r²SCAN+rVV10 run on clean ruthenium (0001) surface, reaction HfCl4 → HfCl3* + Cl* at a full inhibitor layer of pivalic acid (bound by tBuCOOH → C5H9O2* + ½ H2; 3.8 per nm²), 1.57 nm² cell finished: reacting Hf-Cl distance at the transition state = 4.27 Å, reacting Hf-Ru distance at the transition state = 2.81 Å, reacting Cl-Ru distance at the transition state = 2.41 Å
r²SCAN+rVV10 run on clean tungsten (110) surface, reaction HfCl4 → HfCl3* + Cl* at a full inhibitor layer of diethyl disulfide (bound by Et2S2 → 2 C2H5S*; 2.7 per nm²), less one molecule per cell,, 1.48 nm² cell (remark: the inhibitors move aside, over an unknown barrier) finished: reacting Hf-Cl distance at the transition state = 3.14 Å, reacting Cl-W distance at the transition state = 3.21 Å